KAs4O6I (#191) | r2SCAN with spin-orbit coupling | spin splitting at the valence edge in r2SCAN: 0.000 meV | Rashba coefficient of the valence edge in r2SCAN: 0.00 eV Å | spin splitting at the conduction edge in r2SCAN: 0.000 meV | Rashba coefficient of the conduction edge in r2SCAN: 0.00 eV Å | valley splitting of the valence edge in r2SCAN: 0.000 meV
LaAcPtGe (Amm2) | r2SCAN meta-GGA | net magnetic moment: 0.00 μB per atom
4H-SiC grown at T = 2200 °C with anion share 0.8 and doped with Al to 10^18.9 cm^-3 | r2SCAN | log10 of the holes per cm³: 18.16 | log10 of the solubility per cm³: 20.62 | supersaturation: -1.48 eV
spinel CdIn2Se4 (#227) | r2SCAN+rVV10 | net magnetic moment: 0.00 μB per atom
RhPdAs (Pnma), (101) surface | r2SCAN+rVV10 | work function: 4.84 eV
cubic GaN, doped with 10^18.76 cm⁻³ Mg and 10^18.7 cm⁻³ Ge, grown at 1400 °C with anion share 1 and 10^0 bar of hydrogen, annealed at 800 °C | HSE (33% exact exchange) (remark: hydrogen from H2 or its compound with the anion, whichever gives it the lower chemical potential) | acceptor level: 0.351 eV
Ca2SiO4 (#70) | r2SCAN meta-GGA | formation energy: -3.31 eV per atom [expt.: Ca2SiO4 (phase not stated): formation enthalpy = -538 kcal/mol (298 K)]
Y2O2(TeO3) (#11) | r2SCAN meta-GGA | density: 5.16 g/cm³ | energy above competing phases: 42 meV/atom | cohesive energy: 5.96 eV/atom
TaC/HfO2 (1.8 nm)/SiO2 (0.7 nm) with 1 Ti in the cap plane and 2 N in the oxygen plane | Tsu-Esaki tunnelling with the PBEsol/HSE06 barrier and PBEsol band mass | log10 of the gate leakage: -4.06 A/cm²
BN: monolayer hexagonal BN with 1 O added, and 2 B and 1 N removed, structure eac2aa | PBEsol | energy from the start: 0.00 eV
Ba2BiAlO6 (#225) | HSE06 hybrid DFT | theoretical least direct gap: 1.19 eV
BaP3 (#12) | r2SCAN+rVV10 | volume: 24.2 Å³ per atom
Mn4Rh7Ge6 (#229) | r2SCAN meta-GGA | density: 8.96 g/cm³ | energy above competing phases: 71 meV/atom | cohesive energy: 4.85 eV/atom | states at Fermi level: 0.36 per eV per atom
ThRhGe (#63) | r2SCAN meta-GGA | density: 10.56 g/cm³ | cohesive energy: 6.07 eV/atom | states at Fermi level: 0.778 per eV per atom
TlBiCl6 (C2/m) | vdW-DF3-opt2 | volume: 28.3 Å³ per atom
Lu3Zr (#139), (101) slab | GGA-PBE | surface energy: 1.24 J/m²